Computed values

surface reaction CH₃OH(ad) → CH₃O(ad) + H(ad) on ethylbenzene-modified Ru(0001) (1.3 molecules nm⁻²), 1.59 nm² cell, PhEt: ethylbenzene / rev-vdW-DF2 (remark: this method missed its lab check on clean surfaces' barriers; any barrier to entering the layer is left out) / E_TS − E(gas-phase reactant): -0.08 eV
the reaction MoO2Br2* → MoO2Br* + Br* on Mo(110) precovered with 5.3 Br per nm², 1.12 nm² cell / r²SCAN+rVV10//rev-vdW-DF2 (remark: the same calculation in rev-vdW-DF2 missed its lab check on clean surfaces' barriers; the barrier may be too high, as the path starts above the reactants' lowest state; the layer rearranges into a higher form than its reference, and a lower one may exist) / E_TS − E(gas-phase reactant): -3.63 eV / transition-state energy relative to that on the clean surface, both referenced to the gas phase: 2.12 eV